First-principles data

CuIn5S4Se4 (P-42m), neutral In vacancy (next to 4 Se), 28-atom cell | r2SCAN+D3(BJ)-ATM (remark: doubtful: the moment doesn't fit the electron count, so bands are partly filled on this k-mesh) | net spin magnetisation per cell 2.615 Bohr magnetons | maximum local spin moment 0.369 Bohr magnetons
CdHgTe2 (P3m1), Bi substituting for Te (site 4 of 6), 1 in 24 | DFT-PBEsol (remark: doubtful: the moment doesn't fit the electron count, so bands are partly filled on this k-mesh) | net spin magnetisation per cell 0.584 Bohr magnetons | maximum local spin moment 0.101 Bohr magnetons
NiAs-type barium oxide (P63/mmc), Lu substituting for Ba, 12.5% Lu | DFT-r2SCAN (remark: doubtful) | net spin magnetisation per cell 0.357 Bohr magnetons | maximum local spin moment 0.017 Bohr magnetons
CaMg6VO8 (P4/mmm), neutral vanadium antisite on the Mg site (site 2 of 3), 32-atom cell | DFT-PBEsol (remark: doubtful: the moment doesn't fit the electron count, so bands are partly filled on this k-mesh) | net spin magnetisation per cell 8.875 Bohr magnetons | maximum local spin moment 2.309 Bohr magnetons
Mo3VSeTe7 (P3m1), neutral Mo vacancy (site 2 of 3), 36-atom cell | DFT (LDA) (remark: doubtful: the moment doesn't fit the electron count, so bands are partly filled on this k-mesh) | net spin magnetisation per cell 2.291 Bohr magnetons | maximum local spin moment 1.129 Bohr magnetons
VInSbF6 (P3), neutral F vacancy (2-fold site), 27-atom cell | DFT-r2SCAN | net spin magnetisation per cell 8 Bohr magnetons | maximum local spin moment 2.320 Bohr magnetons
aluminum tetraoxycarbide (Cmc21), Co substituting for Al (site 3 of 3), 1 in 16 | DFT-r2SCAN | net spin magnetisation per cell 4 Bohr magnetons | maximum local spin moment 2.737 Bohr magnetons
wolframite-type scandium tantalate, Lu substituting for Ta, 12.5% Lu | DFT-r2SCAN | net spin magnetisation per cell 2 Bohr magnetons | maximum local spin moment 0.685 Bohr magnetons